Calculated properties

DFT-r2SCAN predicts that ThB6 (Pm-3m) has a density of states within about 0.2 eV of the Fermi energy of 0.217 states/eV per atom.
SevenNet-l3i5 (machine-learned potential) gives Sn5Ge4Si (R3m) a C44 of 14.91 GPa.
In the lab, YAl2 (Fd-3m) at ambient pressure shows a melting point of 1758 K. DFT-r2SCAN gives cubic Laves phase YAl2 (at 1 GPa) a density of states within about 0.2 eV of the Fermi energy of 0.556 states/eV per atom and a melting point of 1905 K.
DFT-r2SCAN gives TiNb2CN2 (P3m1) a ρ of 7.194 g/cc, a mean NN distance of 2.177 angstrom, a cell length a of 3.088 angstrom, a cell length c of 7.651 angstrom and a mean distance d_avg of the 6 nearest atoms from the Ti site of 2.162 angstrom.